First-principles data

PET-OMat-S (machine-learned potential) predicts that TiCo4Ag3 in I4/mmm, no. 139 has a lowest zone-center optical phonon frequency (negative if imaginary) of 52.61 cm^-1.